| Formula | Symmetry | System | Functional | Result |
|---|---|---|---|---|
| Ba3V2O8 | R-3m | -1.5% biaxial strain in (0001), no Poisson relaxation | BLYP | E_strained − E_unstrained 3.988 meV atom⁻¹; average in-plane normal stress (+ tensile, − compressive) -2.203 GPa |
| BaZnTe2O7 | Ama2 | -2% biaxial strain in the (001) plane | hybrid DFT (HSE06) | calculated Eg 3.82 eV |
| Bi2InSbSe6 | Pm | - | PET-OMat-S (machine-learned potential) | GH 9.81 GPa; polycrystalline Young's modulus (Hill) 25.44 GPa; frequency of the highest optical mode at Γ in the computed cell 189.7 cm^-1; mixing energy relative to BiSbSe3 and BiInSe3 in the P21/m structure 10.88 meV atom⁻¹; VRH Poisson's ratio 0.297; aggregate compressional wave velocity VP 2.349 km/s |
| TaNi6In | P4/mmm | - | DFT (r2SCAN) | lattice constant a 3.662 Å; c lattice constant 7.316 Å; theoretical density 10.97 g/cc; mean nearest-neighbor separation 2.551 Å |